First-principles data

BH₂OC(CH₃)(CHC(CH₃)(O))* → BH₂* + acac* on Mo(111), acac: acetylacetonate
functional: rev-vdW-DF2
remark: this method missed its lab check
Ea from the adsorbed reactant: 0.25 eV
TS energy vs. gas-phase reactant: -2.76 eV

reaction RuO(dmpd)* → RuO* + dmpd* on Ru(10-11), dmpd: 2,4-dimethylpentadienyl
functional: RPBE//rev-vdW-DF2
Ea from the adsorbed reactant: 0.72 eV

loss of one Cl atom from adsorbed Al(C₂H₅)₂Cl to the Al/Co-terminated CoAl(110) surface, leaving Al(C₂H₅)₂* and Cl*
functional: optB88-vdW//rev-vdW-DF2
remark: the same calculation in rev-vdW-DF2 missed its lab check
Ea from the adsorbed reactant: 0.02 eV
TS energy vs. gas-phase reactant: -1.74 eV

loss of one H from SiH₂OC(CH₃)(CHC(CH₃)(O))* to form SiHOC(CH₃)(CHC(CH₃)(O))* and H* on nickel (111)
functional: rev-vdW-DF2
remark: this method missed its lab check
Ea from the adsorbed reactant: 0.01 eV

SiBr₂Cl(ads) → SiBrCl(ads) + Br(ads) on Si-terminated tetragonal MoSi₂(112)
functional: r2SCAN+rVV10//rev-vdW-DF2
remark: the same calculation in rev-vdW-DF2 missed its lab check
Ea from the adsorbed reactant: 0.18 eV

reaction CH3N* → CH2N* + H* on Si-terminated ZrSi2(021) (axes c < a < b)
functional: optB88-vdW//rev-vdW-DF2
remark: the same calculation in rev-vdW-DF2 missed its lab check
Ea from the adsorbed reactant: 0.93 eV

elementary step CHCHO* + * → HCO* + CH* on Ir(111)
functional: RPBE//rev-vdW-DF2
Ea from the adsorbed reactant: 0.66 eV

CHC(ads) → CH(ads) + C(ads) on W(110)
functional: r2SCAN+rVV10//rev-vdW-DF2
remark: the same calculation in rev-vdW-DF2 missed its lab check
Ea from the adsorbed reactant: 1.36 eV

reaction Rh(Me-amd)* → Rh(CH3NC(CH3)NCH2)* + H* on Al/Rh-terminated RhAl(110), Me-amd: N,N'-dimethylacetamidinate
functional: rev-vdW-DF2
remark: this method missed its lab check; the barrier may be too low, as DFT didn't follow the whole path
Ea from the adsorbed reactant: 0.67 eV

the reaction cyclo[CH2CH2CHCHCH]* → CpH* + H* on Si-terminated C49-TiSi2(021) (axes a < c < b)
functional: rev-vdW-DF2
remark: this method missed its lab check
Ea from the adsorbed reactant: 1.07 eV

elementary step CF₂C(O)CC(CF₃)O* + * → CC(CF₃)O* + CF₂CO* on Rh(211)
functional: optB88-vdW//rev-vdW-DF2
remark: the same calculation in rev-vdW-DF2 missed its lab check
Ea from the adsorbed reactant: 0.98 eV

elementary reaction Ta(CH₃C(CH₂)CH₃)I4* → TaI₄* + CH₃C(CH₂)CH₃* on the Al termination of Al₃Ta(110)
functional: rev-vdW-DF2
remark: this method missed its lab check; close to its periodic image, so may depend on the cell's size
Ea from the adsorbed reactant: 0.20 eV

the reaction Al(N(CH3)2)Cl* → AlCl* + N(CH3)2* on Al/Ir-terminated IrAl(110)
functional: rev-vdW-DF2
remark: this method missed its lab check
Ea from the adsorbed reactant: 0.83 eV

bond scission of adsorbed Al(CH₃)Cl that gives Al(CH₃)* and Cl* on copper (111)
functional: r2SCAN+rVV10//rev-vdW-DF2
remark: the same calculation in rev-vdW-DF2 missed its lab check; the saddle has no imaginary mode on a rigid slab
Ea from the adsorbed reactant: 0.20 eV

dissociation step *CH₃N(CH₂)CH₃ → *N(CH₃)₂ + *CH₂ on the Al-terminated (001) facet of theta-phase CuAl₂
functional: optB88-vdW//rev-vdW-DF2
remark: the same calculation in rev-vdW-DF2 missed its lab check
Ea from the adsorbed reactant: 1.03 eV

the reaction Si2H6* → 2 SiH3* on Si-terminated CoSi2(111) precovered with 1.8 PF3 per nm², 1.12 nm² cell
functional: rev-vdW-DF2
remark: this method missed its lab check on clean surfaces' barriers
Ea from the adsorbed reactant: 0.81 eV
reverse activation barrier from the separately adsorbed products: 2.15 eV
TS energy vs. gas-phase reactant: 0.38 eV
ΔETS relative to the clean surface (gas-phase reference for both): -0.02 eV